With DFT-r2SCAN, we obtain for MnCdO3 (space group #140) (remark: doubtful) an electron band mass of 0.46 m_0.
With DFT-PBE, we obtain for InScYN3 (space group #156) an electron band mass of 0.48 m_0.
Calculations on NbHf2IrO8 (space group #35) (+2.4% [100] uniaxial strain, lateral dimensions fixed) with DFT (LDA) (remark: doubtful) yield an electron band mass of 0.63 m_0.
With DFT-PBE, we obtain for TiZrHfO6 (space group #156) an electron band mass of 2.02 m_0.
With DFT-PBE, we obtain for TiAl2BaO6 (space group #155) an electron band mass of 1.00 m_0.
With LAK, we obtain for ordered Ge0.5Si0.5O2 (space group #187) an electron band mass of 0.54 m_0.
Calculations on ordered Hf0.5Zr0.5O2 (space group #7) (-1.5% equibiaxial strain in (001), other strain components zero) with DFT-PBEsol (remark: doubtful) yield an electron band mass of 1.90 m_0.
With DFT-PBE, we obtain for CaCO3 (space group Pnma) (-2% uniaxial strain along [001]) an electron band mass of 1.44 m_0.
Calculations on ordered Ge0.0625Si0.9375 (space group #38) with optB88-vdW (remark: doubtful) yield an electron band mass of 0.27 m_0.
With DFT-PBEsol, we obtain for ordered Hf0.75Zr0.25O2 (space group #115) an electron band mass of 0.88 m_0.
Calculations on ordered GeS0.25Se0.75 (space group #6) with r2SCAN+rVV10 yield an electron band mass of 0.27 m_0.
With DFT-PBE, we obtain for boron nitride (BN) (space group #216) an electron band mass of 0.39 m_0.
Calculations on rubidium tin bromide (RbSnBr3) (space group #221) (+1% (111) biaxial strain) with DFT-r2SCAN yield an electron band mass of 0.12 m_0.
With DFT-PBEsol, we obtain for Cs6CuAgO2 (space group P-6m2) (-1.5% biaxial strain in the (0001) plane) an electron band mass of 0.52 m_0.
Calculations on baddeleyite-type TaNO with DFT (LDA) yield an electron band mass of 0.77 m_0.
With DFT-PBEsol, we obtain for In3Ru (space group #136) (+1.5% strain applied along the [001] axis) (remark: doubtful: the gap is so narrow that the bands may be inverted) an electron band mass of 0.63 m_0.